Crystal; Case; Functional; Remark; Hf 4f7/2 binding energy shift relative to the substrate peak [eV]; Hf 4f7/2 CLS in the initial-state approximation, relative to the substrate peak [eV]; Final-state term of ΔE_B(Hf 4f7/2) relative to the substrate peak [eV]
clean amorphous HfO₂; "surface Hf atom (bonded to 5 O, and to O of the adsorbate; 1.7 Å below the adsorbate-free surface's top heavy atom) beside intact adsorbed MeOH, 0.84 nm⁻² coverage"; r²SCAN ΔSCF on r²SCAN+rVV10 geometries; "its lab check passed, but had no case like this; one small patch, and a learned potential made the glass; at best metastable, as a reacted form is lower; less sure for a transition metal in a compound"; 0.54; 0.46; 0.08